Simulation summary

[PBEsol] (100)-oriented tetragonal HoAu2Si2 surface (No. 139), 8.5 Å film: magnetic moment per atom = 0.71 μ_B/atom
[r2SCAN] cubic MgScCu4 (No. 216), Sc_{Mg}×, 48-atom cell: mean outward displacement of first-shell atoms from the defect site = 0.008 Å, largest host-atom relaxation distance = 0.061 Å